DFT results

Within r²SCAN+rVV10, the reaction GaCl(g) → GaCl* (adsorption of a growth species) on clean (11-20)-oriented AlN surface (cell area 1.07 nm²) is found to have a shortest bond from the adsorbed Ga to the surface's N of 2.01 Å, a shortest bond from the adsorbed Ga to the surface's Al of 2.65 Å and a shortest bond from the adsorbed Cl to the surface's Al of 2.26 Å.